Simulation summary

crystal  symmetry  system  functional  remark  highest-frequency Γ mode without LO–TO splitting [1/cm]  experiment
K2SrOsO6  Fm-3m  -  PBEsol  without LO-TO splitting  850  -
Y₃HfN₄  #65  -  PET-OMat-S (machine-learned potential)  without LO-TO splitting  574  -
trigonal selenium  -  pressure: 4 GPa  rev-vdW-DF2  without LO-TO splitting  196  Se (trigonal, P3121) at ambient pressure: highest zone-centre phonon = 29.5 meV, or 238 cm⁻¹ (A1 mode, Raman)
NiSiGe  #31  same cell size and shape as PtSiGe  PBEsol  without LO-TO splitting  301  -